crystal; space group; system; functional; remark; result
cubic AlPd; P213; off-center N on Pd's site; RPBE; "not checked against measurements; a host atom left its site as it relaxed"; "formation energy relative to the most stable N site in the extreme Pd-rich limit, where a native defect has zero formation energy 1.19 eV; formation energy relative to the most stable N site in the extreme Al-rich limit, where a native defect has zero formation energy 0.00 eV; E_f − E_f,min for N sites at mid-range chemical potentials 0.46 eV"
Si(001)-(2×1) surface terminated with hydrogen except at the reaction site; -; band of the twist of BH2 bonded to Ge and Si (one mode per cell) at the reacting site after the step BH3(g) → BH2* + H* (at the two atoms of one dimer (bare Si and bare Ge)), 2.4 nm² cell; PBEsol; "not checked against measurements; the product may have lower forms"; surface-normal component of the infrared intensity per cell 0.0 km/mol
quartz (O2Si); P3221; B replacing Si next to a vacant O site, in its lowest form at each charge; DD-r2SCAN; "the supercell may bias an open shell's anisotropy; not checked against measurements"; "dE_f/dε for biaxial strain in the (001) plane, tension positive, q = 0 41 meV/%; minimum ∂E_form/∂ε over orientations, uniaxial tension along [100] with lateral relaxation, charge state 0 8 meV/%; rate of change of the formation energy with uniaxial-stress tensile strain along [100], q = 0, highest value over orientations 35 meV/%"
the aqueous cleavage of the Si-N bond of Si(OH)3-NH2 (a cluster model of silicon nitride) by H3PO4 with H3O⁺; -; 3 further explicit waters, etchant at 1 mol/L, its parts already together, associative path; r2SCAN-D4/SMD//B3LYP-D4; this method missed its lab check; "G(reactant complex) − G(separated reactants) at 25 °C -26.6 kJ/mol; ΔG_TS1 relative to the sum of the isolated reactants (Si–O bond making, T = 25 °C) -20.0 kJ/mol; relative Gibbs energy of the intermediate adduct (25 °C, separated reactants taken as zero) -48.2 kJ/mol; Gibbs free energy of TS2 (Si–N bond cleavage with H transfer) relative to the separated reactants at 25 °C -24.9 kJ/mol; ΔGPC relative to isolated reactants (T = 25 °C) -99.2 kJ/mol"
C54 TiSi2(001) / 3 atomic planes of Ta-terminated rock-salt TaN(111) / bcc Mo(110) junction; -; listed from the bottom up, matched at 6:14:16 surface cells, strained by up to 2.5%, each crystal's close-packed rows turned from the last one's by 18° then 0°, with a the shortest axis and c the longest; PBEsol + Landauer transport; "the same calculation in r2SCAN missed its lab check on sharp joins of pure metals; an idealized interface"; "resistance-area product 2.53 fΩ m²; average reflected fraction of electrons incident from the lower TiSi2 crystal 52.2 %; average reflection probability R for electrons incident from the upper Mo side 78.1 %; area-normalized Landauer conductance 0.2576 ×10¹⁵ S/m²"
θ-TaN(0001), with a full layer of NH in the places of the next N; -; butanethiol adsorbed, 0.89 nm² cell; r2SCAN+rVV10; a structure isn't fully relaxed; "shortest H–H distance between the molecule and the surface 1.95 Å; adsorbate net charge from Bader analysis -0.02 e"
(Ga, Nb) co-doped SrTiO3 perovskite (1 Ga and 1 Nb on Ti sites per 8 f.u.); -; lowest arrangement found, stress-free, space group P1, pseudocubic axes a ≤ b ≤ c; PBEsol; "the same calculation in r2SCAN+rVV10 missed its lab check; the cell is polar, so this may be a frozen ferroelectric's response; omits the quantum motion that keeps real SrTiO3 non-polar"; "soft-mode wavenumber along a 113 cm⁻¹; frequency of the soft mode polarized along b 116 cm⁻¹; frequency of the soft mode polarized along c 28 cm⁻¹; soft-mode fraction of the ionic dielectric constant along a 0.20; soft-mode fraction of the ionic dielectric constant along b 0.39; Δε_soft/ε_ion along c 0.18"
abstraction reaction HfI4 + CH3 → HfI3 + CH3I in the gas phase; -; -; ωB97X-D3(BJ); -; "Hirshfeld charge of Hf in the first product 0.37 e; d(C–I) of the new bond in the second product 2.12 Å; Mayer bond order of the second product's new carbon–iodine bond 1.05; Hirshfeld charge of the carbon atom in the second product -0.12 e"
bare Cu(111) slab; -; "surface Cu atom (bonded to 9 Cu, and to C of the adsorbate; 0.1 Å above the adsorbate-free surface's top heavy atom; one of 3 alike) beside intact adsorbed CF, coverage 1.14 per nm²"; r2SCAN on r2SCAN+rVV10 geometries; -; "Cu Bader charge (ground state) 0.12 e; Cu Bader charge (core-hole state, incl. hole charge) 0.57 e"
layered hexagonal (held flat) AlN with Zn on 12.5% of the cation sites and Hf on 12.5% of the cation sites; -; stress-free, one quasi-random Al36Zn6Hf6N48 cell; PBEsol; not checked against measurements; energy difference from the wurtzite phase, E − E_wurtzite 134.0 meV per formula unit
the gas-phase dissociative electron attachment e⁻ + TiF2(NMe2) → TiF(NMe2) + F⁻; -; -; B2GP-PLYP-D3(BJ)//ωB97X-D3(BJ); not checked against measurements; thermochemical threshold at 0 K 3.21 eV
non-crystalline In-Zn oxide of metal composition In:Zn = 2:1; -; In atom (bonded to 6 O at 2.09 to 2.51 Å), defect-free, quenched sample 1; r2SCAN; "such values missed their lab check, which had only other elements; a learned potential made the glass"; "C_Q (e²qQ/h) of ¹¹⁵In 248 MHz; EFG tensor asymmetry 0.83"
amorphous HfO2 surface bearing 6.7 OH groups per nm²; -; "reaction O-H* + Hf(MeCp)2Me2 → O-Hf(MeCp)2Me* + CH4 (Hf(MeCp)2Me2 = dimethylbis(methylcyclopentadienyl)hafnium) at a full inhibitor layer of (dimethylamino)trimethylsilane (bound by SiMe3(NMe2) + H* → SiC3H9* + C2H7N; 2.5 per nm²), 1.19 nm² cell, gas at 10 Pa"; transition-state theory on rev-vdW-DF2//r2SCAN+rVV10; "not checked against measurements; a surface atom is drawn up, over an unknown barrier; one patch of a glass that a learned potential made; with estimated vibrations"; "Arrhenius-form activation energy for release of the gaseous product from the surface at 250 °C 0.13 eV; log10[k_des(product) (s⁻¹)] at 250 °C 11.7"
gas-phase dissociative electron attachment e⁻ + SnCp(OH) → SnCp⁻ (rearranged) + OH; -; -; ωB97M-V//ωB97X-D3(BJ); not checked against measurements; thermochemical threshold at 0 K 3.23 eV
(CH3)3CNH(a) → (CH3)3CN(a) + H(a) on the Mo(321) facet; -; -; rev-vdW-DF2; -; "length of the breaking N-H bond in the transition state 1.36 Å; ν‡ (magnitude of the imaginary frequency, fixed slab) 1160 cm⁻¹; total net Bader charge of the adsorbed species in the TS geometry -0.85 e; zero-point energy contribution to the forward activation barrier -0.20 eV"
monoclinic As2Se3; -; interstitial W; DD-RSH-CAM; -; "closest tungsten–selenium distance, charge state +3 2.58 Å; closest tungsten–selenium distance, charge state +2 2.55 Å; closest tungsten–selenium distance, charge state +1 2.33 Å; closest tungsten–selenium distance, charge state 0 2.32 Å; closest tungsten–selenium distance, charge state -2 2.25 Å"
the aqueous cleavage of the Si-O bond of SiF3-OSiH3 (a cluster model of SiO2) by water (helped by NH4⁺); -; 3 further explicit waters, etchant at 1 mol/L, associative path; ωB97M-V/C-PCM//B3LYP-D4; this method missed its lab check; "Gibbs free energy barrier at 25 °C (largest rise from the reactants or any preceding minimum) 52.3 kJ/mol; per-bond log10 TST rate (rate in s⁻¹) for 1 M etchant at T = 25 °C 3.6"
clean TiN (100) facet; -; "bis(tert-butylimido)bis(dimethylamido)molybdenum adsorbed on a full inhibitor layer of aniline (bound by aniline → C6H6N* + ½ H2; 4.5 per nm²), 1.78 nm² cell, gas at 10 Pa"; transition-state theory on rev-vdW-DF2//r2SCAN+rVV10; "not checked against measurements; its electronic state is in doubt; with estimated vibrations"; log₁₀ of the equilibrium fractional surface coverage of the undissociated molecule at 250 °C, reactions excluded -10.8
the gas-phase reaction SiI2(CH3)2 → SiI(CH3)2 + I; -; -; a collision-limit estimate on ωB97M(2)//PBE0-D3(BJ) with Lindemann falloff; not checked against measurements; upper-limit log10 k (k in s⁻¹) at 300 °C with 100 Pa of N2 as bath gas -12.2
(0001) surface of β-Si3N4 covered by 6.0 NH2 and 6.0 NH per nm²; -; reaction N-H* + WCl5 → N-WCl4* + HCl (first ligand exchange), 1.50 nm² cell; HSE06-D3(BJ)//r2SCAN+rVV10; "not checked against measurements; other bonds change too"; energy change on going from the separated reactants to the separated products -2.11 eV
the aqueous cleavage of the Hf-O bond of Hf(OH)3-OAl(OH)2(H2O) (a cluster model of doped or mixed HfO2) by HF with H3O⁺; -; 3 further explicit waters, etchant at 1 mol/L, its parts already together, a path on which the metal first binds the new group; r2SCAN-D4/SMD//B3LYP-D4; "this method missed its lab check; includes the metal's uptake of water; the metal may hold too few waters; forms with a further bridge, which can be much lower, were left out"; "G(reactant complex) − G(separated reactants) at 25 °C -103.2 kJ/mol; ΔG_TS1 relative to the sum of the isolated reactants (Hf–F bond making, T = 25 °C) -61.4 kJ/mol; ΔG(separated reactants → intermediate) at 25 °C, with the bond still intact and a new ligand other than water on the metal -139.1 kJ/mol; ΔG‡(TS2) with respect to the separated reactants for Hf–O bond scission at 25 °C -106.4 kJ/mol; ΔGPC relative to isolated reactants (T = 25 °C) -136.1 kJ/mol"
Si(NH2)3-NHSiH3 + NH3 reaction in water (Si–N bond breaking, silicon nitride cluster model); -; 3 further explicit waters, etchant at 1 mol/L, associative path; ωB97M-V/SMD//B3LYP-D4; "this method missed its lab check; ωB97M-V's Si-N barriers are far below those from measured etch rates"; "Gibbs free energy barrier at 25 °C (largest rise from the reactants or any preceding minimum) 109.7 kJ/mol; per-bond log10 TST rate (rate in s⁻¹) for 1 M etchant at T = 25 °C -6.4; log10 of the dilute-limit bimolecular TST rate constant per bond in M⁻¹ s⁻¹ at 25 °C -6.4"
amorphous In-Ga-Zn oxide (In:Ga:Zn = 3:1:1); -; "O atom (bonded to 3 In; 3.94 Å from the defect) at an O vacancy (charge +2; the missing O was bonded to 2 In and 2 Zn; nearest metals In at 2.0 Å, Zn at 2.3 Å, Zn at 2.3 Å, In at 3.0 Å and Zn at 3.4 Å)"; LAK on r2SCAN geometries; "such values missed their lab check; a learned potential made the glass; includes a lasting rearrangement of the glass"; ¹⁷O quadrupole coupling constant (C_Q) 3.98 MHz
amorphous InGaZnO4 generated with a cooling rate of 3 K/ps; -; "O atom (bonded to 1 In and 2 Zn; 3.78 Å from the defect) at interstitial H (charge -1; as a hydroxyl; nearest metals Ga at 2.4 Å, In at 2.7 Å, Ga at 2.7 Å, In at 2.9 Å and Ga at 3.2 Å)"; HSE06 on r2SCAN geometries; "such values missed their lab check; a learned potential made the glass; it may ionize in a larger cell; metals trap two of the electrons, and in HSE06 such forms are almost never as stable as charge +1"; ¹⁷O quadrupole coupling constant (C_Q) 4.90 MHz
one copper atom incorporated on the nickel sublattice of NiAl at 0.2 Å below the Al/Ni-terminated (110) face; -; -; rev-vdW-DF2; this method missed its lab check on pure metals; "incorporation energy of Cu in place of Ni with respect to crystalline Cu and ferromagnetic crystalline Ni 0.46 eV; segregation energy E_seg with respect to the same type of site at a depth of 4.2 Å (negative if this site is favoured) -0.39 eV"
N on O's site in amorphous In-Zn oxide (In:Zn = 1:3); -; mean over sites; HISS; "a learned potential made the glass; not checked against measurements, and a related check on crystals missed; a single hole may be bound too weakly"; effective electron correlation energy (U) -0.03 eV
monoclinic HfO4Zr; Pc; interstitial N, polar orthorhombic phase, Hf and Zr in alternate (001) planes, charge -2, spin 1/2, about C1 symmetry, nucleus: O with 1 N at 2.05 Å, 3 Zr at 2.12 to 2.75 Å and 1 Hf at 2.14 Å, part of the defect, 2.05 Å from the atom with the most spin; PBEsol on HSE06 geometries; "this charge is never the stable one; the sign means little, as η is near 1"; nuclear quadrupole coupling constant of ¹⁷O -3.12 MHz
hexagonal La2O3; P-3m1; interstitial H next to interstitial H, in its lowest form at each charge; r2SCAN; "the pair may not be bound; not checked against measurements"; "transition level ε(0/2-) measured from the VBM 2.94 eV; d(ET − EV)/dp, 0/-2 level 12 meV/GPa; linear pressure coefficient of E_CBM − ε(0/-2) -10 meV/GPa"
amorphous ZrO2; -; reaction Zr-O + NH3 → Zr-NH2 + H-O of one molecule with one Zr-O bond, at one 2.03 Å bond picked for a low transition state, with the attacked Zr bonded to 7 O, and the leaving O to 3 Zr at angles of 106° and 110° to the bond; PBE0-D3(BJ) on r2SCAN+rVV10 geometries; "barely checked against measurements; a learned potential made the glass; other bonds change too; probably about 0.2 eV too low, to judge by coupled cluster on molecules; the search is unsure in glasses with a metal; includes the molecule's move from another atom, where it may react more easily; the attacked bond doesn't fully break"; barrier to reaction from the molecule's energetically most favourable state beside the bond 0.64 eV
4H-SiC; P63mc; Pb on Si's site, on the 2b site with 4 C neighbours at a mean 1.89 Å; HSE06; -; sole stable charge state 0.00 e
Pt_Mo–H_ad complex in free-standing monolayer 2H-MoS2; -; -; HSE06; "the spin is unsure; may be a broken-symmetry spin state; such sites, shapes and spins missed their lab check"; net magnetic moment from spin at q = +1 0.0 Bohr magnetons
monoclinic ZrO2, space group P21/c, doped with boron (6.25% of cation sites) and containing 1.56% compensating oxygen vacancies; -; stress-free, one quasi-random Zr30B2O63 cell; r2SCAN+rVV10; not checked against measurements; "shortest edge length of the pseudo-cubic unit cell 5.141 Å; second-longest pseudocubic lattice parameter 5.178 Å; length of the longest pseudocubic cell edge 5.337 Å"